Calculations on gaseous SiH2(NSi2H6)⁻ (singlet, anion of: (disilylamido)dihydridosilicon) with ωB97X-D3(BJ) yield a zero-point energy of 1.943 eV.